Calculated properties

TASK predicts that NbI4 (Cmc21) has a calculated excess of the least direct gap over the band gap in TASK of 0.01 eV.
TASK predicts that tetragonal ZnAl<sub>2</sub>GeN<sub>4</sub> (I-42m, no. 121) has a calculated excess of the least direct gap over the band gap in TASK of 0.00 eV.
TASK predicts that perovskite strontium germanate has a calculated excess of the least direct gap over the band gap in TASK of 0.80 eV.
TASK gives apatite calcium fluoride phosphate a calculated excess of the least direct gap over the band gap in TASK of 0.01 eV.
TASK predicts that Rb2HgSnSe4 (I-42m) has a calculated excess of the least direct gap over the band gap in TASK of 0.24 eV.
TASK predicts that h-BTO has a calculated excess of the least direct gap over the band gap in TASK of 0.00 eV.
TASK predicts that orthorhombic Ag<sub>8</sub>GeS<sub>6</sub> has a calculated excess of the least direct gap over the band gap in TASK of 0.00 eV.
TASK gives orthorhombic ordered Mg<sub>0.8</sub>Cd<sub>0.2</sub>Se (Cmc2<sub>1</sub>, no. 36) a calculated excess of the least direct gap over the band gap in TASK of 0.01 eV.
TASK predicts that β-indium monoselenide (P6<sub>3</sub>/mmc, no. 194) has a calculated excess of the least direct gap over the band gap in TASK of 0.00 eV.
TASK gives wolframite-type scandium tantalate a calculated excess of the least direct gap over the band gap in TASK of 0.00 eV.
TASK predicts that monoclinic ordered CdSnSb<sub>0.5</sub>P<sub>1.5</sub> (C2, no. 5) has a calculated excess of the least direct gap over the band gap in TASK of 0.00 eV.
TASK predicts that tetragonal AgInGeSe<sub>4</sub> (I-4, no. 82) has a calculated excess of the least direct gap over the band gap in TASK of 0.00 eV.
TASK predicts that monoclinic Ba<sub>2</sub>TiOF<sub>6</sub> (Cc, no. 9) has a calculated excess of the least direct gap over the band gap in TASK of 0.00 eV.
TASK gives monoclinic indium tantalate a calculated excess of the least direct gap over the band gap in TASK of 0.19 eV.
TASK predicts that cubic BaSnO3 (Pm-3m) has a calculated excess of the least direct gap over the band gap in TASK of 0.50 eV.
TASK gives monoclinic AgMg<sub>2</sub>InSe<sub>4</sub> (Cm, no. 8) a calculated excess of the least direct gap over the band gap in TASK of 0.02 eV.